monoclinic hafnia [P2<sub>1</sub>/c], Ce dopant on a Hf site (Ce<sub>Hf</sub>) / r2SCAN (remark: this charge state isn't settled) / distance from the Ce atom to its nearest neighbour, O (charge +2): 2.13 Å / displacement of the Ce atom from the lattice site (charge +2): 0.21 Å / distance from the Ce atom to its nearest neighbour, O (charge +1): 2.13 Å / displacement of the Ce atom from the lattice site (charge +1): 0.07 Å
Pb2ZrTiO6 [R3m], Ce on Pb's site, on the 3a site with 9 O neighbours at a mean 2.77 Å / DD-RSH-CAM / distance from the Ce atom to its nearest neighbour, O (charge +2): 2.14 Å / displacement of the Ce atom from the lattice site (charge +2): 0.58 Å / distance from the Ce atom to its nearest neighbour, O (charge +1): 2.44 Å / displacement of the Ce atom from the lattice site (charge +1): 0.12 Å / distance from the Ce atom to its nearest neighbour, O (charge 0): 2.43 Å / displacement of the Ce atom from the lattice site (charge 0): 0.15 Å
ZnInGaO<sub>4</sub> (indium gallium zinc oxide) [R3m], Ce dopant on an In site (Ce<sub>In</sub>) / DD-RSH-CAM / distance from the Ce atom to its nearest neighbour, O (charge +1): 2.23 Å / displacement of the Ce atom from the lattice site (charge +1): 0.11 Å / distance from the Ce atom to its nearest neighbour, O (charge 0): 2.35 Å / displacement of the Ce atom from the lattice site (charge 0): 0.05 Å
monoclinic zirconium dioxide, Ce dopant on a Zr site (Ce<sub>Zr</sub>) / HSE06 / distance from the Ce atom to its nearest neighbour, O (charge +2): 2.12 Å / displacement of the Ce atom from the lattice site (charge +2): 0.20 Å / distance from the Ce atom to its nearest neighbour, O (charge 0): 2.13 Å / displacement of the Ce atom from the lattice site (charge 0): 0.05 Å / distance from the Ce atom to its nearest neighbour, O (charge -1): 2.23 Å / displacement of the Ce atom from the lattice site (charge -1): 0.09 Å
alpha-Al2O3 [R-3c], Ce on Al's site / DD-RSH-CAM / distance from the Ce atom to its nearest neighbour, O (charge +2): 2.04 Å / displacement of the Ce atom from the lattice site (charge +2): 0.44 Å / distance from the Ce atom to its nearest neighbour, O (charge +1): 2.05 Å / displacement of the Ce atom from the lattice site (charge +1): 0.43 Å / distance from the Ce atom to its nearest neighbour, O (charge 0): 2.12 Å / displacement of the Ce atom from the lattice site (charge 0): 0.52 Å
β-Ga2O3 [C2/m], Ce on Ga's site, on the 4i site with 6 O neighbours at a mean 2.00 Å / r2SCAN (remark: this charge state isn't settled) / distance from the Ce atom to its nearest neighbour, O (charge 0): 2.19 Å / displacement of the Ce atom from the lattice site (charge 0): 0.26 Å
ferroelectric LiNbO3 [R3c], Ce on Li's site / DD-RSH-CAM (remark: this charge state isn't settled) / distance from the Ce atom to its nearest neighbour, O (charge +4): 2.12 Å / displacement of the Ce atom from the lattice site (charge +4): 0.44 Å / distance from the Ce atom to its nearest neighbour, O (charge +3): 2.13 Å / displacement of the Ce atom from the lattice site (charge +3): 0.42 Å / distance from the Ce atom to its nearest neighbour, O (charge +2): 2.24 Å / displacement of the Ce atom from the lattice site (charge +2): 0.51 Å
rutile GeO$_2$, Ce incorporated on the Ge sublattice / HSE06 / distance from the Ce atom to its nearest neighbour, O (charge 0): 2.08 Å / displacement of the Ce atom from the lattice site (charge 0): 0.23 Å
cubic yttria, Ce dopant on an Y site (Ce<sub>Y</sub>), 8a site, CN = 6 (O), d<sub>avg</sub> = 2.28 Å / DD-RSH-CAM / distance from the Ce atom to its nearest neighbour, O (charge +1): 2.24 Å / displacement of the Ce atom from the lattice site (charge +1): 0.00 Å / distance from the Ce atom to its nearest neighbour, O (charge 0): 2.37 Å / displacement of the Ce atom from the lattice site (charge 0): 0.00 Å / distance from the Ce atom to its nearest neighbour, O (charge -1): 2.37 Å / displacement of the Ce atom from the lattice site (charge -1): 0.14 Å